Calculated properties

Compound & Case & Theory & Shortest Cd–F bond length [Å] & Longest bonded Cd–F distance [Å] & Length of the shortest Cd–OH₂ bond [Å] & Maximum Cd–O(water) bond length [Å] \\
\hline
aqueous [CdF3(H2O)2]⁻ & distorted trigonal bipyramidal, singlet & B3LYP-D4/C-PCM with no outer waters & 2.124 & 2.188 & 2.393 & 2.587 \\